Computed values

1. zinc-blende SiGe: GGA-PBEsol G_VRH 57.40 GPa, E_Hill 139.3 GPa, polycrystalline Poisson's ratio ν (Hill average) 0.213, longitudinal sound speed in the polycrystalline material 6.324 km s⁻¹, isotropic aggregate V_S 3.819 km s⁻¹, Debye temperature from elastic constants 453.8 K
2. CdZn5S6 in P3m1, substitutional arsenic impurity at the sulfur site (As_S) (site 1 of 6), 1 of 18 replaced: GGA-PBEsol (remark: doubtful) energy of substitution 2.4 eV